First-principles data

formula	case	functional	remark	result
MgZnO$_2$ (Pmc2₁) with 1.56% Cl on the O site, 6.6×10²⁰ Cl atoms/cm³	ordered alloy, periodic array of neutral dopants, site beside 2 Mg and 2 Zn, at the undoped r2SCAN lattice, site symmetry m, no spin-orbit coupling	DFT-r2SCAN	the same calculation in HSE06 missed its lab check; another form is close in energy, and other methods may prefer it	optical bandgap increase with E$_F$ raised rigidly in the undoped host bands to give the same electron count 0.760 eV; optical effective mass of the undoped host in the rigid-band approximation at the same electron concentration 0.439 m_e; bare plasma energy for the same number of electrons in the rigid bands of the undoped host 1.44 eV
ZnTe (F-43m) with As on 1.56% of the Te sites (2.8×10²⁰ cm⁻³)	periodic array of neutral dopants, at the undoped r2SCAN+rVV10 lattice, no spin-orbit coupling	DFT-r2SCAN	the same calculation in HSE06 missed its lab check	rigid-band blue shift of the absorption edge of the undoped host at the same hole density 0.198 eV; hole optical mass from rigid-band filling of the pure host to the same carrier concentration 0.509 m_e; bare plasma energy for the same number of holes in the rigid bands of the undoped host 0.868 eV
F-43m ZnTe containing 5.6×10²⁰ cm⁻³ of Br_Te defects (3.12% of Te sites)	neutral dopants in a periodic supercell, lattice constants fixed at the undoped r2SCAN+rVV10 values, without SOC	HSE06 on r2SCAN geometries	this method missed its lab check	optical bandgap increase with E$_F$ raised rigidly in the undoped host bands to give the same electron count 0.685 eV; optical effective mass of the undoped host in the rigid-band approximation at the same electron concentration 0.246 m_e; bare plasma energy for the same number of electrons in the rigid bands of the undoped host 1.76 eV
Ge (Fd-3m) doped with 0.781 at.% substitutional Cd (3.4×10²⁰ cm⁻³)	neutral dopants arranged periodically, fixed undoped r2SCAN cell, without spin-orbit interaction, E$_c$ evaluated at L	DFT-r2SCAN	the same calculation in HSE06 missed its lab check	increase in the optical gap ΔE$_g$,opt (undoped host, equal hole density in jellium) 0.634 eV; optical effective mass of the undoped host with the same number of holes in a jellium background 0.288 m_e; unscreened intraband plasma energy ħω_p of the undoped host cell charged with an equal number of holes in jellium 1.81 eV
GaSb (space group F-43m) doped with Ge to 1.1×10²¹ cm⁻³ (6.25% substitution of Sb)	neutral dopants in a periodic supercell, lattice constants fixed at the undoped r2SCAN+rVV10 values, without SOC	HSE06 on r2SCAN geometries	this method missed its lab check	rigid-band blue shift of the absorption edge of the undoped host at the same hole density 0.694 eV; hole optical mass from rigid-band filling of the pure host to the same carrier concentration 0.349 m_e; bare plasma energy for the same number of holes in the rigid bands of the undoped host 2.08 eV
MgZnO$_2$ (Pmc2₁) with 3.12% Si on the Zn site, 6.6×10²⁰ Si atoms/cm³	long-range-ordered alloy, regularly spaced neutral dopants, constrained to the pristine r2SCAN cell, no SO coupling	LAK on r2SCAN geometries	the same calculation in HSE06 missed its lab check	optical bandgap increase with E$_F$ raised rigidly in the undoped host bands to give the same electron count 1.094 eV; optical effective mass of the undoped host in the rigid-band approximation at the same electron concentration 0.505 m_e; bare plasma energy for the same number of electrons in the rigid bands of the undoped host 1.90 eV
Ge (Fd-3m) with Mg on 1.56% of the Ge sites (6.8×10²⁰ cm⁻³)	periodic array of neutral dopants, at the undoped r2SCAN lattice, no spin-orbit coupling, conduction band edge taken at L	TASK on r2SCAN geometries	the same calculation in HSE06 missed its lab check; the band is ill-defined at some k-points; the Fermi level is uncertain	blue shift of the absorption edge 0.752 eV
P-substituted γ-InSe (R3m, 3.12% P on the Se site, 5.3×10²⁰ cm⁻³)	bulk layered host, neutral dopants in periodic supercell geometry at the site neighboring 3 In (bottom half of the layer in z), lattice held at undoped r2SCAN+rVV10 values, site sym. 3m, w/o SOC	r2SCAN on r2SCAN+rVV10 geometries	the same calculation in HSE06 missed its lab check; another form is close in energy, and other methods may prefer it	rigid-band blue shift of the absorption edge of the undoped host at the same hole density 0.611 eV; hole optical mass from rigid-band filling of the pure host to the same carrier concentration 0.548 m_e; bare plasma energy for the same number of holes in the rigid bands of the undoped host 1.16 eV
F-43m GaSb containing 5.5×10²⁰ cm⁻³ of Sn_Ga defects (3.12% of Ga sites)	neutral dopants in a periodic supercell, lattice constants fixed at the undoped r2SCAN+rVV10 values, without SOC	LAK on r2SCAN geometries	the same calculation in HSE06 missed its lab check	optical bandgap increase with E$_F$ raised rigidly in the undoped host bands to give the same electron count 0.501 eV; optical effective mass of the undoped host in the rigid-band approximation at the same electron concentration 0.178 m_e; bare plasma energy for the same number of electrons in the rigid bands of the undoped host 2.06 eV
MgZnO$_2$ (Pmc21) with Ta replacing 6.25% of the Mg atoms, i.e. 1.3×10²¹ Ta atoms per cm³	ordered alloy, periodic array of neutral dopants, at the undoped r2SCAN lattice, site symmetry 1, no spin-orbit coupling	DFT-r2SCAN	the same calculation in HSE06 missed its lab check; another form is close in energy, and other methods may prefer it	optical bandgap increase with E$_F$ raised rigidly in the undoped host bands to give the same electron count 1.109 eV; optical effective mass of the undoped host in the rigid-band approximation at the same electron concentration 0.506 m_e; bare plasma energy for the same number of electrons in the rigid bands of the undoped host 1.90 eV
F-43m GaSb containing 2.7×10²⁰ cm⁻³ of Se_Sb defects (1.56% of Sb sites)	neutral dopants in a periodic supercell, lattice constants fixed at the undoped r2SCAN+rVV10 values, without SOC	TASK on r2SCAN geometries	the same calculation in HSE06 missed its lab check; the sampled k-points may miss some valleys	absorption-edge upshift ΔE (undoped host + jellium, same electron concentration n) 0.459 eV; optical mass of the pristine host at the same free-electron density with compensating jellium 0.159 m_e; bare plasma energy of the jellium-doped host at the same electron density 1.54 eV
MgZnO$_2$ (Pmc2₁) with 3.12% W on the Mg site, 6.6×10²⁰ W atoms/cm³	ordered-alloy crystal, periodically repeated neutral dopant, fixed undoped r2SCAN cell, mirror-only (m) site, no spin–orbit coupling	DFT-r2SCAN	the same calculation in HSE06 missed its lab check; another form is close in energy, and other methods may prefer it	optical bandgap increase with E$_F$ raised rigidly in the undoped host bands to give the same electron count 0.760 eV; optical effective mass of the undoped host in the rigid-band approximation at the same electron concentration 0.439 m_e; bare plasma energy for the same number of electrons in the rigid bands of the undoped host 1.44 eV